Task: estimate the PBEsol on r²SCAN+rVV10 geometries result for a substrate-free brookite-type TiO2 film ((010) orientation, 2 cation layers) (indexed on a 9.2 × 5.4 × 5.1 Å cell, bare) (remark: not checked against measurements; the film left that phase as it relaxed, and what it became depends on the search; these methods wrongly put other TiO2 phases below rutile).
Answer: relative energy E_rel (bulk P42/mnm rutile = 0) 533.3 meV per cation